Formula  Symmetry  System  Theory  Remark  κ_lat at 300 K with the defect modeled as a pure force-constant perturbation [W m-1 K-1]
4H-SiC  P63mc  Li on C's site, 4H polytype, quasi-cubic (k) C site, charge -1, Li relaxed off the site, like an interstitial beside a vacancy, no free-carrier scattering, 1e20 defects/cm³, averaged over directions  r²SCAN + T-matrix and Boltzmann transport  this method missed its lab check on dopants that give free carriers; the defect's scattering is probably a little low  198